According to TASK, an O vacancy near the interface of SiO2 on the polar faces of 4H-SiC (0.9 Å into the amorphous SiO2 from interface 1, the Si face, (0001), of 4H-SiC against SiO2, at a site bonded to 2 Si) (remark: one site in one model; a metastable level in HSE06; the same calculation in HSE06 missed its lab check) has a Fermi level above the 4H-SiC VBM at which charge states +2 and +1 have equal formation energy of 0.19 eV.